{"formula": "CoNi5", "sg": "C2/m", "case": "-1% biaxial strain in the (001) plane", "xc": "MEAM (force field)", "E_strain [meV/atom]": 2.898, "avg. in-plane stress (+ = tension) [GPa]": -4.362}
{"formula": "NaCrSe2", "sg": "P-3m1", "xc": "LDA", "remark": "doubtful", "conduction-band effective mass [mₑ]": 0.36}